Calculated properties

Task: estimate the r²SCAN result for a (100)-oriented surface of WTa [Cmmm] (6.5 Å thick film).
Answer: work function 4.01 eV

Q: What does GGA-PBE give for the (100) surface of Cu2NiSn [Pmn21] (4.3 Å film)?
A: The work function is 4.43 eV.

Q: What does r²SCAN give for the (100) surface of Al5PAs4 [Imm2] (6.0 Å film)?
A: The ionization potential is 5.61 eV.

Q: What does GGA-PBE give for the (100) surface of Ga2AlNAs2 [I-4m2] (7.6 Å film)?
A: The mean distance to the nearest neighbour is 2.204 Å, the distance between the film's outermost nuclei is 6.378 Å and the shortest distance between two atoms is 1.935 Å.

Q: What does GGA-PBE give for the (010) surface of Nb2AsP [Imm2] (10.1 Å film)?
A: The density of states within about 0.2 eV of the Fermi level is 0.535 states/eV per atom.

Task: estimate the SevenNet-l3i5 (machine-learned potential) result for CdCaF₄ [C2/m].
Answer: volume 13.9 Å³ per atom

Task: estimate the MACE-MPA-0 (machine-learned potential) result for a (010)-oriented surface of Zn₂MgO₃ [Imm2] (19.4 Å thick film).
Answer: surface energy 0.94 J/m²

Task: estimate the GGA-PBEsol result for a P-on-As substitution in rhombohedral sodium hexafluoroarsenate(V) [R3̄] (1 in every 4 substituted).
Answer: lattice constant a 5.309 Å, lattice constant c 14.06 Å, mean distance from the doped site to its 6 nearest neighbours 1.634 Å and change in volume per atom -0.652 %

Task: estimate the GGA-PBEsol result for a (101)-oriented surface of L10 FeNi (8.2 Å thick film).
Answer: density of states within about 0.2 eV of the Fermi level 0.900 states/eV per atom, spin polarisation near the Fermi level -63.99 % and largest spin moment on one atom 2.911 μB

Q: What does PET-OMat-S (machine-learned potential) give for a C-on-As substitution in Ga₃BAs₄ [P4̄3m] (1 in every 16 substituted)?
A: The substitution energy is 1.65 eV.

Q: What does optB88-vdW give for a free-standing 2D crystal of antimony oxysulfide [C2/m] (1 monolayer)?
A: The electron affinity is 3.56 eV.

Q: What does WC give for Zr3WCoRuSi3 [Pm] (remark: doubtful: it includes the strain energy of another functional's geometry)?
A: The energy of mixing from Zr3WRu2Si3 and Zr3WCo2Si3 in the Amm2 structure is -0.271 meV/atom.

Q: What does PET-OMat-S (machine-learned potential) give for Ga₃Al₃As₃Bi₂Sb [Cm]?
A: The formation energy is -0.17 eV per atom.

Q: What does GGA-PBEsol give for a (010)-oriented surface of AlCu₃ [P2₁/m] (5.4 Å thick film)?
A: The mean distance to the nearest neighbour is 2.425 Å, the distance between the film's outermost nuclei is 4.136 Å and the shortest distance between two atoms is 2.411 Å.

Task: estimate the GGA-PBEsol result for Ta₂ZrC₃ [Immm].
Answer: volume 11.5 Å³ per atom

Experimentally, Si (Fd-3m) has a surface energy of 1.81 J/m² (single crystal, (110) face, double cantilever beam).
Q: What does GGA-PBEsol give for a (110)-oriented surface of β-tin elemental silicon [I4₁/amd] (6.7 Å thick film)?
A: The surface energy is 1.33 J/m².

Experiment gives bulk ZnSnAs2 (I-42d) a band gap of 0.73 eV.
Task: estimate the HSEsol result for a (112̄0)-oriented surface of zinc tin diarsenide [P3m1] (4.2 Å thick film).
Answer: calculated smallest direct gap 2.055 eV

Task: estimate the GGA-PBEsol result for a P-on-C substitution (next to 3 Si and 1 Ta) in TaSiC₂ [P6₃mc] (1 in every 16 substituted).
Answer: substitution energy -0.09 eV

Task: estimate the GGA-PBEsol result for Hf₃P₂S₃ [P6̄2m].
Answer: density of states within about 0.4 eV of the Fermi level 0.187 states/eV per atom and highest zone-centre vibration of the computed cell 403.0 cm⁻¹

Q: What does MACE-MPA-0 (machine-learned potential) give for CdCoAs [P4/nmm]?
A: The bulk modulus is 94 GPa.

Q: What does GGA-PBE give for a neutral vacancy on the Fe sublattice in Fe₂HfBaSi₂ [P4mm] (supercell of 24 atoms)?
A: The mean outward shift of the defect site's first shell of neighbours is -0.061 Å and the largest shift of a host atom is 0.321 Å.

Q: What does GGA-PBEsol give for the (11-20) surface of MnZnO2 [P-6m2] (5.3 Å film) (remark: not the ground state)?
A: The density of states within about 0.2 eV of the Fermi level is 0.185 states/eV per atom, the spin polarisation near the Fermi level is 64.63 % and the largest spin moment on one atom is 4.235 μB.

Q: What does GGA-PBEsol give for a neutral vacancy on the Br sublattice (next to 1 Ge) in Cs₂Ge₂Br₃I₃ [Cm] (supercell of 30 atoms) (remark: doubtful)?
A: The net spin moment of the cell is 0.317 μB and the largest spin moment on one atom is 0.027 μB.

Task: estimate the GGA-PBE result for a neutral N-on-Si antisite in β-Si3N4 [P63/m] (28-atom cell) (remark: doubtful).
Answer: net spin moment of the cell 0.452 μB and largest spin moment on one atom 0.093 μB

Task: estimate the GGA-PBEsol result for the (110) surface of SrMgSe2 [P4/mmm] (5.9 Å film).
Answer: surface energy 0.29 J/m²

Q: What does PET-OMat-S (machine-learned potential) give for Al₄Sb₂AsP [P4̄2m]?
A: The bulk modulus is 59 GPa.

Task: estimate the SCAN result for HfGeSi4N8 [I-4] (remark: doubtful).
Answer: hole mass (harmonic mean over directions) 2.391 m_e

Task: estimate the LDA result for a free-standing 2D crystal of MoWSe₄ [Pmma] (2-layer).
Answer: ionization potential 5.26 eV

Q: What does PBE+D3(BJ) give for Sn₂Zn₂Se₃Te₃ [Cm]?
A: The lattice constant a is 14.70 Å, the lattice constant b is 3.962 Å, the lattice constant c is 9.803 Å, the density is 5.797 g/cm³, the mean distance to the nearest neighbour is 2.596 Å and the β of the conventional cell is 97.69 °.

Q: What does PBEsol+D3 give for an In-on-Cd substitution in a sheet of cadmium dichloride (25% In substitution) (remark: doubtful)?
A: The work function is 5.23 eV.

Task: estimate the PW91 result for a Bi-on-Cd substitution in ZnCdLi₂P₂ [R3m] (14.3% Bi substitution).
Answer: calculated widest gap near the Fermi level 0.984 eV and calculated gap between filled and empty levels 0.000 eV

Q: What does LDA give for B substituting for Si (site 1 of 2) in SnSi3O8 [C2/m] (1 in 9)?
A: The lattice constant a is 8.584 Å, the lattice constant b is 5.627 Å, the lattice constant c is 4.317 Å, the mean distance from the doped site to its 6 nearest neighbours is 1.842 Å and the change in volume per atom is 0.135 %.